Computed values

At the DFT-r2SCAN level, orthorhombic CaCuLaS3 (space group Pnma) shows an n-type DOS effective mass of 1.4 m_0, an effective density of states at the conduction band edge at 300 K of 4.1e+19 cm⁻³, an energy of the next conduction band above the lowest one of 0.03 eV, a hole effective mass of 3.9 m_0, a density of states effective mass of holes of 8.4 m_0 and an effective density of states in the valence band at 300 K of 6.1e+20 cm⁻³. According to DFT-r2SCAN, cubic Co6GaY12 (space group Im-3) has an yttrium site moment of -0.13 μB and a cobalt site moment of 1.02 μB. At the r²SCAN+rVV10 shifted to the HSE06 gap level, Rb2SrBr4 (space group Pbam) shows a threshold energy for direct absorption of 1 per micrometer of 5.57 eV, a calculated E_onset − Eg of 0.11 eV, a threshold energy for direct absorption of 10 per micrometer of 6.58 eV, a linear absorption coefficient (direct transitions, 589 nm) of 0.00 per μm and a photovoltaic efficiency limit of a 0.5 μm film from direct optical transitions of 0.0 %. At the r²SCAN+rVV10 shifted to the HSE06 gap level, K4Sm3NpS8 (space group R-3m) (remark: 4f levels left out) shows a calculated E_onset − Eg of 0.05 eV, a threshold energy for direct absorption of 10 per micrometer of 3.18 eV, a linear absorption coefficient (direct transitions, 589 nm) of 3.5 per μm and a photovoltaic efficiency limit of a 0.5 μm film from direct optical transitions of 24.3 %. According to r²SCAN+U shifted to the HSE06 gap, triclinic Bi2F12Mn (space group P1) has a 589 nm refractive index along an indicatrix axis inclined at 41° to b of 1.82, a refractive index n for 589 nm light polarised at 29° to the c axis of 1.90 and a refractive index at 589 nm in a direction 32° from the a axis of 1.93. According to r²SCAN+rVV10 shifted to the HSE06 gap, monoclinic Hf2MnSe6Tl2 (space group C2/m) has a calculated E_onset − Eg of 0.33 eV, a threshold energy for direct absorption of 10 per micrometer of 2.21 eV, a linear absorption coefficient (direct transitions, 589 nm) of 6.8 per μm and a photovoltaic efficiency limit of a 0.5 μm film from direct optical transitions of 21.5 %. At the DFT-r2SCAN level, tetragonal Al5Zn (space group P4/mmm) shows a plasma energy of 10.72 eV, an rms electron group velocity at EF of 14.9 ×10⁵ m/s, a product of electrical resistivity ρ and carrier mean free path λ of 6.76 ×10⁻¹⁶ Ω m², a smallest intraband plasma frequency of 10.14 eV, a largest intraband plasma frequency of 11.01 eV and a best-axis ρλ of 6.53 ×10⁻¹⁶ Ω m². At the DFT-r2SCAN level, tetragonal Na4O5Pa (space group I4/m) shows a saturation magnetization of 0.088 T and a spin polarisation at the Fermi level of -100 %. According to DFT-r2SCAN, cubic tungstic oxide (space group Im-3) has an electron band mass of 0.30 m_0. When WO3 (P21/c) is measured, the electron mass is 0.9 m_e (298 K, approximate value). According to DFT-r2SCAN, monoclinic Ge2O7SnZr (space group C2) has an electron band mass of 1.90 m_0. At the DFT-r2SCAN level, tetragonal AlCu2InPd2Zr2 (space group P-4m2) shows a C11 of 221 GPa, a C12 of 85.3 GPa, a C13 of 130 GPa, a C33 of 177 GPa, a C44 of 66.4 GPa and a C66 of 23.0 GPa. At the DFT-r2SCAN level, BaAu3Al (space group Immm) shows an optical absorption per unit volume of a small spherical particle in water between 400 and 700 nm of 28 μm²/μm³ and an optical absorption per unit volume of a small spherical particle in water between 700 and 1350 nm of 6.1 μm²/μm³. At the DFT-r2SCAN level, tetragonal Ba2Ga3InZn4 (space group P-4m2) shows a Bader volume averaged over Ba sites of 26.5 Å^3, a Bader volume averaged over Zn sites of 19.9 Å^3, a Bader volume averaged over In sites of 25.6 Å^3 and a Bader volume averaged over Ga sites of 23.1 Å^3. According to r²SCAN+rVV10, triclinic GeCPH6Cl3 (space group P1) has an E_hull of 0.0 meV per atom, a cohesive energy of 3.27 eV atom⁻¹ and a theoretical density of 2.12 g/cc. At the DFT-r2SCAN level, tetragonal Fe3Ni (space group P4/mmm) shows a spectral width of the hyperbolic regime of 0.00 eV and an average interband ε₂ between 800 and 2500 nm of 33. According to DFT-r2SCAN, Yb2In (space group Pnma) has an optical absorption per unit volume of a small spherical particle in water between 400 and 700 nm of 23 μm²/μm³ and an optical absorption per unit volume of a small spherical particle in water between 700 and 1350 nm of 5.7 μm²/μm³. At the DFT-r2SCAN level, hexagonal Al2Pd3Sr (space group P6/mmm) shows a DOS(EF) of 0.22 per eV per atom. At the DFT-HSE06 level, Ag3AsSe4 (space group Pmn21) shows a calculated bandgap of 0.92 eV. At the r²SCAN+rVV10 level, hexagonal Mn3SbTe3 (space group P63/m) shows a DOS(EF) of 0.34 per eV per atom. At the DFT-r2SCAN level, cubic H6PtRb2 (space group Fm-3m) shows a calculated bandgap of 4.41 eV. According to r²SCAN+rVV10, triclinic C10H9CuN3O6PV (space group P-1) has a C11 of 34.2 GPa, a C12 of 9.9 GPa, a C13 of 7.6 GPa, a C22 of 28.9 GPa, a C23 of 14.2 GPa and a C33 of 39.3 GPa. According to DFT-r2SCAN, tetragonal Co2NiPt9 (space group P4/mmm) has a Bader volume averaged over Co sites of 9.7 Å^3, a Bader volume averaged over Ni sites of 10.0 Å^3 and a Bader volume averaged over Pt sites of 16.0 Å^3. At the DFT-r2SCAN level, orthorhombic HoRhZn (space group Pnma) shows a spectral width of the hyperbolic regime of 0.00 eV and an average interband ε₂ between 800 and 2500 nm of 37. At the DFT-r2SCAN level, monoclinic Be2Cl6Zn (space group C2/c) shows a ΔHf of -1.54 eV atom⁻¹. At the DFT-r2SCAN level, orthorhombic CaSn2Y (space group Amm2) shows a C44 of 25.8 GPa, a C55 of 19.0 GPa and a C66 of 55.6 GPa. At the DFT-r2SCAN level, hexagonal Ce7Rh3 (space group P63mc) shows a zz component of the Rh electric-field-gradient tensor in its principal axis system of -12.4 ×10²¹ V/m² and a η of the EFG at Rh of 0.87. According to r²SCAN+U+rVV10, monoclinic AlBr7Mo (space group Pc) has a ΔHf of -0.84 eV atom⁻¹. At the r²SCAN+rVV10 level, monoclinic HfI2S2 (space group C2/m) shows a conduction-band effective mass along b of 1.3 m_0, an electron effective mass at 2° from [101] of 1.6 m_0 and an electron effective mass at 3° from [10−1] of 5.6 m_0. At the DFT-r2SCAN level, Ca2PdGa6 (space group C2/m) shows a per-atom electron population of the occupied Pd(4d) states of 9.3, a barycentre of the filled part of the Pd 4d band referenced to the Fermi energy of -3.66 eV, a per-atom electron population of the occupied Ga(4s) states of 1.2, a barycentre of the filled part of the Ga 4s band referenced to the Fermi energy of -6.21 eV, a per-atom electron population of the occupied Ga(4p) states of 2.3 and a barycentre of the filled part of the Ga 4p band referenced to the Fermi energy of -3.33 eV. At the DFT-r2SCAN level, orthorhombic Ca3Ga8 (space group Immm) shows a theoretical density of 4.81 g/cc. At the r²SCAN+U shifted to the HSE06 gap level, rhombohedral CeO8S2Tl (space group R-3m) shows a threshold energy for direct absorption of 1 per micrometer of 7.00 eV, a calculated E_onset − Eg of 2.17 eV, a threshold energy for direct absorption of 10 per micrometer of 7.32 eV, a linear absorption coefficient (direct transitions, 589 nm) of 0.00 per μm and a photovoltaic efficiency limit of a 0.5 μm film from direct optical transitions of 0.0 %. At the DFT-r2SCAN level, Ba2Ag3Zn2 (space group Cmcm) shows a spectral width of the hyperbolic regime of 0.00 eV and an average interband ε₂ between 800 and 2500 nm of 39.